Formula	Symmetry	Functional	Remark	Result
Zr3Al2O	P4132	r2SCAN	without scattering by electrons; metallic, and in good metals electrons carry most of the heat; the lattice part leaves out scattering by electrons, so may be too high	lattice thermal conductivity along a at 600 K by the Boltzmann equation in r2SCAN 4.80 W/(m K); lattice thermal conductivity along b at 600 K by the Boltzmann equation in r2SCAN 4.80 W/(m K); lattice thermal conductivity along c at 600 K by the Boltzmann equation in r2SCAN 4.80 W/(m K); mean lattice thermal conductivity with one isotope of each element at 600 K by the Boltzmann equation in r2SCAN 4.87 W/(m K); lattice thermal conductivity in its best direction at 600 K by the Boltzmann equation in r2SCAN 4.80 W/(m K)
ordered Ga0.25Al1.75O3	R-3, rhombohedral	r2SCAN	-	lattice thermal conductivity along a at 600 K by the Boltzmann equation in r2SCAN 8.83 W/(m K); lattice thermal conductivity along b at 600 K by the Boltzmann equation in r2SCAN 8.83 W/(m K); lattice thermal conductivity along c at 600 K by the Boltzmann equation in r2SCAN 9.54 W/(m K); free path beyond which half of the heat is carried at 600 K by the Boltzmann equation in r2SCAN 32.5 nm; mean lattice thermal conductivity with one isotope of each element at 600 K by the Boltzmann equation in r2SCAN 9.08 W/(m K); share of the heat-carrying phonons' scattering that is by four-phonon collisions at 600 K by the Boltzmann equation in r2SCAN 5.0 %
HfSiO4 (hafnium silicate)	I4_1/amd, tetragonal	r2SCAN	-	lattice thermal conductivity along a at 600 K by the Boltzmann equation in r2SCAN 9.06 W/(m K); lattice thermal conductivity along b at 600 K by the Boltzmann equation in r2SCAN 9.06 W/(m K); lattice thermal conductivity along c at 600 K by the Boltzmann equation in r2SCAN 10.36 W/(m K); free path beyond which half of the heat is carried at 600 K by the Boltzmann equation in r2SCAN 33.9 nm; mean lattice thermal conductivity with one isotope of each element at 600 K by the Boltzmann equation in r2SCAN 9.53 W/(m K); share of the heat-carrying phonons' scattering that is by four-phonon collisions at 600 K by the Boltzmann equation in r2SCAN 7.0 %